Simulation summary

the reaction MoO2(CH3)F* + H* → MoO2F* + CH4* on Mo(110) by rev-vdW-DF2 (remark: the saddle is only one stage's, and another may be higher; DFT didn't follow the whole path) -> length of the breaking Mo-C bond in the transition state 2.24 Å, TS C···H distance (bond formation) 1.52 Å, transition-state imaginary-mode wavenumber with immobile slab atoms, sign dropped 874 cm⁻¹, Bader charge on the adsorbate in the transition state (net) -1.90 e, zero-point energy correction to the forward activation energy 0.01 eV